First-principles data

Formula & Symmetry & Functional & Result \\
\hline
Ca2RhPdN & No. 123 & r²SCAN & field gradient Vzz (Ca) -3.84 ×10²¹ V/m²; field gradient's asymmetry (Ca) 0.54; quadrupole coupling size (Ca) 3.79 MHz; highest NQR line (Ca) 0.788 MHz; field gradient Vzz (Rh) -15.2 ×10²¹ V/m²; field gradient's asymmetry (Rh) 0.00 \\
Sc4NiCu2Ag & No. 166 & r²SCAN & states at the Fermi level per eV per atom of its element (Sc 3d) 0.78; states at the Fermi level per eV per atom of its element (Ni 3d) 0.43; states at the Fermi level per eV per atom of its element (Cu 3d) 0.12; states at the Fermi level per eV per atom of its element (Ag 4d) 0.069 \\
KNaMgO2 & No. 15 & HSE & computed least direct gap 4.22 eV; computed band gap with spin-orbit coupling 4.23 eV \\
K4Mg3VF12 & No. 229 & r²SCAN+U shifted to the HSE06 gap & onset of direct absorption at 10 per μm 9.53 eV; direct absorption at 589 nm 0.00 per μm; efficiency of an ideal solar cell 0.5 μm thick by direct absorption 0.0 % \\